Calculated properties

LAK ΔSCF on r²SCAN geometries gives non-crystalline In–Ga–Zn oxide with [In]:[Ga]:[Zn] = 4:1:1 (defects: none) (remark: such values missed their lab check; a learned potential made the glass) a change in the mean binding-energy difference O 1s less Ga 2p (relative to crystalline β-Ga2O3, mean over 4 quenched samples) of -0.41 eV, a change in the mean binding-energy difference O 1s less Ga 2p (relative to crystalline β-Ga2O3, lowest of 4 quenched samples) of -0.51 eV, a change in the mean binding-energy difference O 1s less Ga 2p (relative to crystalline β-Ga2O3, highest of 4 quenched samples) of -0.27 eV, a scatter (1σ) of the change in the mean binding-energy difference O 1s less Ga 2p (over 4 quenched samples) of 0.1 eV, a change in the mean binding-energy difference O 1s less In 3d (relative to crystalline In2O3, mean over 4 quenched samples) of 0.02 eV and a change in the mean binding-energy difference O 1s less In 3d (relative to crystalline In2O3, lowest of 4 quenched samples) of -0.07 eV.
HSE06 ΔSCF on r²SCAN geometries gives non-crystalline In–Ga–Zn oxide with [In]:[Ga]:[Zn] = 2:1:1 (defects: none) (remark: such values missed their lab check; a learned potential made the glass) a change in the mean binding-energy difference O 1s less Ga 2p (relative to crystalline β-Ga2O3, mean over 7 quenched samples) of -0.35 eV, a change in the mean binding-energy difference O 1s less Ga 2p (relative to crystalline β-Ga2O3, lowest of 7 quenched samples) of -0.44 eV, a change in the mean binding-energy difference O 1s less Ga 2p (relative to crystalline β-Ga2O3, highest of 7 quenched samples) of -0.25 eV, a scatter (1σ) of the change in the mean binding-energy difference O 1s less Ga 2p (over 7 quenched samples) of 0.07 eV, a change in the mean binding-energy difference O 1s less In 3d (relative to crystalline In2O3, mean over 7 quenched samples) of 0.00 eV and a change in the mean binding-energy difference O 1s less In 3d (relative to crystalline In2O3, lowest of 7 quenched samples) of -0.05 eV.